SiW2 (I4/mcm, tetragonal) was studied in DFT-r2SCAN, where its density ρ equals 15.20 g cm⁻³, its decomposition energy ΔE_d (compound minus competing phases) equals 21 meV atom⁻¹, its cohesion energy equals 7.00 eV per atom and its D(E_F) equals 0.54 per eV per atom.
HoMgSn (I4/mmm, tetragonal) was studied in DFT-r2SCAN, where its density ρ equals 6.79 g cm⁻³, its decomposition energy ΔE_d (compound minus competing phases) equals -69 meV atom⁻¹ and its D(E_F) equals 0.32 per eV per atom.
O4PtSn (I4_1md, tetragonal) was studied in DFT-r2SCAN, where its density ρ equals 9.10 g cm⁻³, its decomposition energy ΔE_d (compound minus competing phases) equals 18 meV atom⁻¹ and its cohesion energy equals 4.61 eV per atom.
Mg2O5Sr3 (Immm, orthorhombic) was studied in DFT-r2SCAN, where its density ρ equals 4.45 g cm⁻³, its decomposition energy ΔE_d (compound minus competing phases) equals 245 meV atom⁻¹ and its cohesion energy equals 5.03 eV per atom.